First-principles data

IrGa on Si(001) | r2SCAN | specific interface energy γ<sub>i</sub>: -0.19 J m⁻²
trigonal Ta<sub>2</sub>C(01-11)/tetragonal GeO<sub>2</sub>(100) interface | r2SCAN+rVV10 (remark: this method failed a lab check: work of separation) | interface separation energy: 2.47 J m⁻²
monoclinic HfS<sub>3</sub>(001) contacted by orthorhombic HfSi(210) | r2SCAN+rVV10 with HSE06 band edges (remark: this method failed a lab check: a barrier's change between two metals on one substrate) | electron barrier height: 0.18 eV | hole barrier height: 1.76 eV
C in place of As at the interface of ErAs(001) on GaAs(001), ending in As, 1.56×10¹⁴ per cm² | HSE06 (remark: the Fermi level reaches a band edge; an idealized interface; the same calculation in r2SCAN failed its lab check on Si and Ge) | n-type Schottky barrier Φ<sub>Bn</sub>: 1.35 eV | p-type Schottky barrier height: 0.00 eV
C2/m NbSb2(20-1) on I4/mmm HfH2(101) | r2SCAN+rVV10 | interface separation energy: 1.63 J m⁻² | shortest interatomic distance across the interface: 2.54 Å | V<sub>CPD</sub>: 1.09 eV
tetragonal SrWO<sub>4</sub>(112)/triclinic HfZrO<sub>4</sub>(001) [baddeleyite (001)] interface | r2SCAN+rVV10 | interface separation energy: 1.56 J m⁻² | shortest interatomic distance across the interface: 2.02 Å | interface dipole: -0.22 eV
Na(110) bonded to MgO(001) (rock salt type) | r2SCAN+rVV10 with HSE06 band edges | electron barrier height: 2.48 eV
tetragonal YSi<sub>2</sub>(103)/orthorhombic Sn<sub>2</sub>S<sub>3</sub>(001) interface | r2SCAN+rVV10 | shortest interatomic distance across the interface: 2.72 Å | interface dipole: -0.30 eV
Ni(111) bonded to Nb<sub>2</sub>O<sub>5</sub>(100) (B-type pentoxide type) | r2SCAN+rVV10 with HSE06 band edges | electron barrier height: 0.48 eV
a-Ga<sub>0.9</sub>Sr<sub>0.1</sub>O<sub>1.45</sub> on top of GaN | r2SCAN (remark: a learned potential made the glass) | density of the dielectric: 4.757 g/cm3 | relative permittivity of the insulating film at optical frequencies: 3.257
cubic Nb<sub>3</sub>Pt(100)/cubic TaN(100) interface | r2SCAN+rVV10 | interface separation energy: 3.36 J m⁻² | shortest interatomic distance across the interface: 2.20 Å | V<sub>CPD</sub>: 1.49 eV
cubic CdSe(110)/monoclinic Lu<sub>2</sub>SiO<sub>5</sub>(10-1) interface | r2SCAN+rVV10 | interface separation energy: 0.48 J m⁻² | shortest interatomic distance across the interface: 2.21 Å | interface dipole: -0.22 eV